Task: estimate the r²SCAN result for oxygen vacancy (V_O) close to the interface between amorphous Y₂O₃ and amorphous SiO₂ (2.7 Å into the amorphous Y2O3 from interface 1, at a site bonded to 4 Y) (remark: one site in one model; the glass itself may hold the carrier; the same calculation in HSE06 missed its lab check).
Answer: 0/-1 trap level above the valence band edge of amorphous Y₂O₃ 3.63 eV